Q: What does PET-OMAD-S (machine-learned potential) give for B2 YRh (#221)?
A: The bulk modulus B0 is 110 GPa.

Task: estimate the SevenNet-l3i5 (machine-learned potential) result for TaTi2MoCo2 (Fmm2).
Answer: bulk modulus B0 201 GPa